| compound | space group | method | result |
|---|---|---|---|
| tetragonal Zr8NiCu3 | P4/mmm, no. 123 | r²SCAN | occupation n_4d per Zr atom 3.2; normalized first moment of the occupied Zr 4d projected density of states about EF -1.70 eV; occupation n_3d per Ni atom 8.8; normalized first moment of the occupied Ni 3d projected density of states about EF -2.14 eV; occupation n_3d per Cu atom 9.7; normalized first moment of the occupied Cu 3d projected density of states about EF -3.44 eV |
| orthorhombic TaMo3 | Imma, no. 74 | r²SCAN | occupation n_5d per Ta atom 3.9; normalized first moment of the occupied Ta 5d projected density of states about EF -2.44 eV; occupation n_4d per Mo atom 5.2; normalized first moment of the occupied Mo 4d projected density of states about EF -2.60 eV |